Calculated properties

We ran ωB97M-V/C-PCM//B3LYP-D4 on boron–fluorine bond rupture by water in [BF3–F]⁻(aq) (direct pathway with no adduct intermediate, in pure water, 3 extra water molecules treated explicitly) (remark: this method missed its lab check; the change with temperature is unreliable) and found that its log₁₀(k_TST/s⁻¹) per bond (pure H₂O, 80 °C) is -9.5 and its log₁₀(k_TST/s⁻¹) per bond (pure H₂O, 160 °C) is -6.1.
When the hydrolysis of the Si–H bond of Si(OH)3-H in water (associative pathway in pure water, 3 extra explicit H2O) is calculated with PBE0-D3(BJ)/SMD//B3LYP-D4 (remark: this method missed its lab check; the change with temperature is unreliable), the log₁₀(k_TST/s⁻¹) per bond (pure H₂O, 80 °C) is -2.5 and the log₁₀(k_TST/s⁻¹) per bond (pure H₂O, 160 °C) is -1.3.
We ran PBE0-D3(BJ)/SMD//B3LYP-D4 on the aqueous oxidation of the Si-Ge bond of Si(GeH3)F2-GeH3 (a cluster model of SiGe) by HO2⁻ (3 further explicit waters, etchant at 1 mol/L, multistep oxidation) (remark: this method missed its lab check; the change with temperature is unreliable; another path, with a much lower barrier, may be taken instead; ωB97M-V's barriers for Ge and SiGe are far above those from measured etch rates) and found that its log10 of the pseudo-first-order Eyring rate constant per bond in s⁻¹ at 80 °C and 1 mol/L etchant is 7.4.
When the Si-C bond-breaking step in wet etching of low-k SiCOH (modeled by the Si(OSiH3)3-CH3 cluster) by aqueous OH⁻ (3 extra explicit H2O, [etchant] = 1 M, associative pathway) is calculated with r²SCAN-D4/SMD//B3LYP-D4 (remark: this method missed its lab check; the change with temperature is unreliable; B3LYP-D4 and ωB97M-V disagree, so the saddle may be misplaced), the log10 of the pseudo-first-order Eyring rate constant per bond in s⁻¹ at 80 °C and 1 mol/L etchant is -8.1.
We ran ωB97M-V/C-PCM//B3LYP-D4 on the TaO(OH)2-NHTaO(OH)2 + HF/H3O⁺ reaction (aq, Ta–N cleavage, cluster model of oxidized Ta nitride surface) (3 extra explicit H2O, [preassociated etchant] = 1 M, via initial coordination of the entering group to the metal) (remark: this method missed its lab check; the change with temperature is unreliable; the metal has fewer neighbors than in many solids, so may react far more easily than its film; the metal may hold too few waters; ωB97M-V's barriers on metals are below measured ones; forms with a further bridge, which can be much lower, were left out) and found that its log10 of the pseudo-first-order Eyring rate constant per bond in s⁻¹ at 80 °C and 1 mol/L preassociated etchant is 3.4.
When the aqueous cleavage of the Si-Si bond of Si(OH)-Si at a corner of a ten-atom cage cut from silicon and capped with H, as on a (111) face (a cluster model of silicon) by F⁻ (3 extra explicit H2O, [etchant] = 1 M, associative pathway) is calculated with PBE0-D3(BJ)/SMD//B3LYP-D4 (remark: this method missed its lab check; the change with temperature is unreliable), the log10 of the pseudo-first-order Eyring rate constant per bond in s⁻¹ at 80 °C and 1 mol/L etchant is 0.9.
We ran r²SCAN-D4/SMD//B3LYP-D4 on the aqueous cleavage of the Si-N bond of Si(NHSiH3)2(OH)-NHSiH3 (a cluster model of silicon nitride) by NH2OH (by its O) (3 extra explicit H2O, [etchant] = 1 M, associative pathway) (remark: this method missed its lab check; the change with temperature is unreliable; ωB97M-V's Si-N barriers are far below those from measured etch rates) and found that its log10 of the pseudo-first-order Eyring rate constant per bond in s⁻¹ at 80 °C and 1 mol/L etchant is 3.5.
We ran r²SCAN-D4/SMD//B3LYP-D4 on aqueous-phase scission of the scandium–oxygen bond in Sc(OH)2(H2O)-OSc(OH)2(H2O) (a molecular model for Sc2O3) by the F⁻ ion (3 additional explicit H₂O, etchant at 1 mol L⁻¹, path starting with binding of the new group at the metal center) (remark: this method missed its lab check; the change with temperature is unreliable; the metal has fewer neighbors than in many solids, so may react far more easily than its film; the metal may hold too few waters; ωB97M-V's barriers on metals are below measured ones; forms with a further bridge, which can be much lower, were left out) and found that its log10 of the pseudo-first-order Eyring rate constant per bond in s⁻¹ at 80 °C and 1 mol/L etchant is 6.8.
When the aqueous cleavage of the Si-O bond of SiH2(OH)-OSiH3 (a cluster model of hydrogen silsesquioxane) by acid hydrolysis with H3O⁺ (3 extra explicit H2O, [etchant] = 1 M, associative pathway) is calculated with ωB97M-V/C-PCM//B3LYP-D4 (remark: this method missed its lab check; the change with temperature is unreliable; probably too high, as the hydronium must stay beside the bond), the log10 of the pseudo-first-order Eyring rate constant per bond in s⁻¹ at 80 °C and 1 mol/L etchant is -0.2 and the log10 of the pseudo-first-order Eyring rate constant per bond in s⁻¹ at 160 °C and 1 mol/L etchant is 0.4.
We ran r²SCAN-D4/SMD//B3LYP-D4 on the aqueous-phase scission of the Si-O linkage by HCl in the Si(CH3)(OH)2-OSiH3 cluster representing a low-κ SiCOH dielectric (3 additional explicit water molecules, 1 M preassociated etchant, associative pathway) (remark: this method missed its lab check; the change with temperature is unreliable) and found that its log10 of the pseudo-first-order Eyring rate constant per bond in s⁻¹ at 80 °C and 1 mol/L preassociated etchant is -2.0.
When the reaction of HF2⁻ with the cyclic Si(OH)2O(SiH2O) cluster in water (strained SiO2 model, breaking the Si–O bond of Si(OH)2-O) (3 extra explicit H2O, [etchant] = 1 M, associative pathway) is calculated with PBE0-D3(BJ)/SMD//B3LYP-D4 (remark: this method missed its lab check; the change with temperature is unreliable), the log10 of the pseudo-first-order Eyring rate constant per bond in s⁻¹ at 80 °C and 1 mol/L etchant is 8.0.
When Si-Si bond cleavage in SiH2(OH)-Si(OH)3 (a cluster model of silicon) by HF in aqueous solution (3 extra explicit H2O, [etchant] = 1 M, associative pathway) is calculated with ωB97M-V/C-PCM//B3LYP-D4 (remark: this method missed its lab check; the change with temperature is unreliable), the log10 of the pseudo-first-order Eyring rate constant per bond in s⁻¹ at 80 °C and 1 mol/L etchant is -1.2.
When hydrolysis of the Si–O bond in the SiO2 cluster model Si(OH)3-OSi(OH)F2 by H2O in aqueous solution (associative pathway in pure water, 3 extra explicit H2O) is calculated with PBE0-D3(BJ)/SMD//B3LYP-D4 (remark: this method missed its lab check; the change with temperature is unreliable), the log₁₀(k_TST/s⁻¹) per bond (pure H₂O, 80 °C) is 1.7 and the log₁₀(k_TST/s⁻¹) per bond (pure H₂O, 160 °C) is 1.9.
When SiH2(GeH3)-H + HF2⁻ (aqueous Si-H cleavage, SiGe cluster model) (3 extra explicit H2O, [etchant] = 1 M, associative pathway) is calculated with r²SCAN-D4/SMD//B3LYP-D4 (remark: this method missed its lab check; the change with temperature is unreliable), the log10 of the pseudo-first-order Eyring rate constant per bond in s⁻¹ at 80 °C and 1 mol/L etchant is 2.3.
We ran ωB97M-V/C-PCM//B3LYP-D4 on HF attack in aqueous solution that breaks the Si–Si bond of the silicon model compound SiH3-SiH3 (3 extra explicit H2O, [etchant] = 1 M, associative pathway) (remark: this method missed its lab check; the change with temperature is unreliable) and found that its log10 of the pseudo-first-order Eyring rate constant per bond in s⁻¹ at 80 °C and 1 mol/L etchant is -6.1.
When the aqueous cleavage of the Si-C bond of Si(OH)3-CH2SiH3 (a cluster model of SiC or SiCO) by water (helped by NH3) (3 extra explicit H2O, [etchant] = 1 M, associative pathway) is calculated with ωB97M-V/C-PCM//B3LYP-D4 (remark: this method missed its lab check; the change with temperature is unreliable), the log10 of the pseudo-first-order Eyring rate constant per bond in s⁻¹ at 80 °C and 1 mol/L etchant is -8.8.
When acid hydrolysis of the In–N bond in the InN cluster model In(OH)2(H2O)-NH2 by aqueous H3O⁺ (explicit solvation by 3 extra waters, 1 molar etchant, hydrolytic mechanism) is calculated with LC-ωPBE-D3(BJ)/SMD//B3LYP-D4 (remark: this method missed its lab check; the change with temperature is unreliable; the metal has fewer neighbors than in many solids, so may react far more easily than its film; the metal may hold too few waters; ωB97M-V's barriers on metals are below measured ones), the log10 of the pseudo-first-order Eyring rate constant per bond in s⁻¹ at 80 °C and 1 mol/L etchant is 4.8 and the log10 of the pseudo-first-order Eyring rate constant per bond in s⁻¹ at 160 °C and 1 mol/L etchant is 6.4.
When the aqueous-phase reaction of H3PO4 with GeH2(GeH3)–OH (germanium cluster model) that breaks the Ge–O bond (3 extra explicit H2O, [etchant] = 1 M, associative pathway) is calculated with PBE0-D3(BJ)/SMD//B3LYP-D4 (remark: this method missed its lab check; the change with temperature is unreliable), the log10 of the pseudo-first-order Eyring rate constant per bond in s⁻¹ at 80 °C and 1 mol/L etchant is 4.5 and the log10 of the pseudo-first-order Eyring rate constant per bond in s⁻¹ at 160 °C and 1 mol/L etchant is 4.3.
When the aqueous-phase F⁻ attack that cleaves the Si–N bond of the SiN_x model cluster Si(NH2)F2-NHSiH3 (3 extra explicit H2O, [etchant] = 1 M, associative pathway) is calculated with ωB97M-V/C-PCM//B3LYP-D4 (remark: this method missed its lab check; the change with temperature is unreliable; ωB97M-V's Si-N barriers are far below those from measured etch rates), the log10 of the pseudo-first-order Eyring rate constant per bond in s⁻¹ at 80 °C and 1 mol/L etchant is 3.7.
When the hydrolysis of the Ge–Cl bond of Ge(OH)3-Cl in water (associative pathway in pure water, 3 extra explicit H2O) is calculated with PBE0-D3(BJ)/SMD//B3LYP-D4 (remark: this method missed its lab check; the change with temperature is unreliable), the log₁₀(k_TST/s⁻¹) per bond (pure H₂O, 80 °C) is 7.6 and the log₁₀(k_TST/s⁻¹) per bond (pure H₂O, 160 °C) is 6.8.
We ran LC-ωPBE-D3(BJ)/SMD//B3LYP-D4 on the aqueous cleavage of the Al-N bond of Al(OH)2(H2O)-NHAl(OH)2(H2O) (a cluster model of AlN) by H2O2 (keeping its O-O bond) (3 additional explicit H₂O, etchant at 1 mol L⁻¹, path starting with binding of the new group at the metal center) (remark: this method missed its lab check; the change with temperature is unreliable; the metal has fewer neighbors than in many solids, so may react far more easily than its film; the metal may hold too few waters; ωB97M-V's barriers on metals are below measured ones; forms with a further bridge, which can be much lower, were left out) and found that its log10 of the pseudo-first-order Eyring rate constant per bond in s⁻¹ at 80 °C and 1 mol/L etchant is 1.7.
When Ge-H oxidation of Ge(GeH3)F2-H (Ge cluster model) by CH3COOOH(aq) (3 additional explicit water molecules, 1 M etchant, single-step oxidation) is calculated with ωB97M-V/C-PCM//B3LYP-D4 (remark: this method missed its lab check; the change with temperature is unreliable; B3LYP-D4 and ωB97M-V disagree, so the saddle may be misplaced; probably too high, as this functional overestimates saddles with a long O-O bond; ωB97M-V's barriers for Ge and SiGe are far above those from measured etch rates), the log10 of the pseudo-first-order Eyring rate constant per bond in s⁻¹ at 80 °C and 1 mol/L etchant is -9.7.
We ran r²SCAN-D4/SMD//B3LYP-D4 on the aqueous cleavage of the Ge-Si bond of Ge(SiH3)(OH)2-SiH3 (a cluster model of SiGe) by acid hydrolysis with H3O⁺ (3 further explicit waters, etchant at 1 mol/L, direct path with no adduct) (remark: this method missed its lab check; the change with temperature is unreliable; probably too high, as the hydronium must stay beside the bond; ωB97M-V's barriers for Ge and SiGe are far above those from measured etch rates) and found that its log10 of the pseudo-first-order Eyring rate constant per bond in s⁻¹ at 80 °C and 1 mol/L etchant is -15.9 and its log10 of the pseudo-first-order Eyring rate constant per bond in s⁻¹ at 160 °C and 1 mol/L etchant is -12.6.
We ran r²SCAN-D4/SMD//B3LYP-D4 on the aqueous cleavage of the Si-O bond of SiF3-OGe(OH)3 (a cluster model of SiGe's oxide) by water (helped by H3PO4) (3 extra explicit H2O, [etchant] = 1 M, associative pathway) (remark: this method missed its lab check; the change with temperature is unreliable) and found that its log10 of the pseudo-first-order Eyring rate constant per bond in s⁻¹ at 80 °C and 1 mol/L etchant is 5.7 and its log10 of the pseudo-first-order Eyring rate constant per bond in s⁻¹ at 160 °C and 1 mol/L etchant is 4.8.
When the aqueous cleavage of the Si-Sb bond of SiH2(OH)-SbH2 (a cluster model of antimony-doped silicon) by HF2⁻ (3 further explicit waters, etchant at 1 mol/L, associative path) is calculated with r²SCAN-D4/SMD//B3LYP-D4 (remark: this method missed its lab check; the change with temperature is unreliable; the vibrations don't confirm a saddle), the log10 of the pseudo-first-order Eyring rate constant per bond in s⁻¹ at 80 °C and 1 mol/L etchant is 4.6.
We ran r²SCAN-D4/SMD//B3LYP-D4 on HCl-induced Zr–O bond scission in Zr(OH)3-OSi(OH)3 (a cluster representing zirconium silicate) in water (3 extra explicit H2O, [preassociated etchant] = 1 M, via initial coordination of the entering group to the metal) (remark: this method missed its lab check; the change with temperature is unreliable; the vibrations don't confirm a saddle; the metal has fewer neighbors than in many solids, so may react far more easily than its film; the metal may hold too few waters; ωB97M-V's barriers on metals are below measured ones; forms with a further bridge, which can be much lower, were left out) and found that its log10 of the pseudo-first-order Eyring rate constant per bond in s⁻¹ at 80 °C and 1 mol/L preassociated etchant is 3.3.
We ran PBE0-D3(BJ)/SMD//B3LYP-D4 on acid hydrolysis of the Si–O bond in the SiO2 cluster model Si(OH)3-OSiH3 by aqueous H3O⁺ (2 extra explicit H2O, [etchant] = 1 M, associative pathway) (remark: this method missed its lab check; the change with temperature is unreliable; probably too high, as the hydronium must stay beside the bond) and found that its log10 of the pseudo-first-order Eyring rate constant per bond in s⁻¹ at 80 °C and 1 mol/L etchant is -0.7 and its log10 of the pseudo-first-order Eyring rate constant per bond in s⁻¹ at 160 °C and 1 mol/L etchant is 0.2.
We ran r²SCAN-D4/SMD//B3LYP-D4 on the cleavage of the Ga–As bond by H3PO4 in water for the Ga(OH)2(H2O)-AsH2 cluster model of GaAs (6 additional explicit H₂O, etchant at 1 mol L⁻¹, path starting with binding of the new group at the metal center) (remark: this method missed its lab check; the change with temperature is unreliable; the metal has fewer neighbors than in many solids, so may react far more easily than its film; the metal may hold too few waters; ωB97M-V's barriers on metals are below measured ones) and found that its log10 of the pseudo-first-order Eyring rate constant per bond in s⁻¹ at 80 °C and 1 mol/L etchant is 2.8 and its log10 of the pseudo-first-order Eyring rate constant per bond in s⁻¹ at 160 °C and 1 mol/L etchant is 4.6.
When the scission of the Si-N bond of Si(OH)3-NHSiH3 (a Si3N4 model cluster) by H2PO4⁻ in aqueous solution (3 extra explicit H2O, [etchant] = 1 M, associative pathway) is calculated with r²SCAN-D4/SMD//B3LYP-D4 (remark: this method missed its lab check; the change with temperature is unreliable; ωB97M-V's Si-N barriers are far below those from measured etch rates), the log10 of the pseudo-first-order Eyring rate constant per bond in s⁻¹ at 80 °C and 1 mol/L etchant is 3.2 and the log10 of the pseudo-first-order Eyring rate constant per bond in s⁻¹ at 160 °C and 1 mol/L etchant is 3.1.
We ran PBE0-D3(BJ)/SMD//B3LYP-D4 on Ge(SiH3)(OH)2–SiH3 + H2O (aqueous Ge–Si cleavage assisted by NH3, SiGe cluster model) (3 extra explicit H2O, [etchant] = 1 M, associative pathway) (remark: this method missed its lab check; the change with temperature is unreliable; ωB97M-V's barriers for Ge and SiGe are far above those from measured etch rates) and found that its log10 of the pseudo-first-order Eyring rate constant per bond in s⁻¹ at 80 °C and 1 mol/L etchant is -4.1.
We ran PBE0-D3(BJ)/SMD//B3LYP-D4 on the aqueous cleavage of the Ga-O bond of Ga(OH)2(H2O)-OSn(OH)3 (a cluster model of an oxide of In, Ga, Zn or Sn, such as IGZO or ITO) by F⁻ (3 additional explicit H₂O, etchant at 1 mol L⁻¹, path starting with binding of the new group at the metal center) (remark: this method missed its lab check; the change with temperature is unreliable; the metal has fewer neighbors than in many solids, so may react far more easily than its film; the metal may hold too few waters; ωB97M-V's barriers on metals are below measured ones; forms with a further bridge, which can be much lower, were left out) and found that its log10 of the pseudo-first-order Eyring rate constant per bond in s⁻¹ at 80 °C and 1 mol/L etchant is 9.6.
When the aqueous-phase scission of the Si-O linkage by H3PO4 in the Si(CH3)2(OH)-OSi(OH)3 cluster representing a low-κ SiCOH dielectric (reactants plus 3 explicit H2O, etchant conc. 1 M, direct non-adduct route) is calculated with r²SCAN-D4/SMD//B3LYP-D4 (remark: this method missed its lab check; the change with temperature is unreliable), the log10 of the pseudo-first-order Eyring rate constant per bond in s⁻¹ at 80 °C and 1 mol/L etchant is -2.2 and the log10 of the pseudo-first-order Eyring rate constant per bond in s⁻¹ at 160 °C and 1 mol/L etchant is -1.4.